DFT results

| Formula | Symmetry | Theory | Remark | Excess enthalpy over a mechanical mixture of P213 IrAsTe and P213 IrAsSe [meV atom⁻¹] |
|---|---|---|---|---|
| rhombohedral Ir₄As₄Te₃Se | No. 146 | HSE | doubtful: it includes the strain energy of another functional's geometry | 20.69 |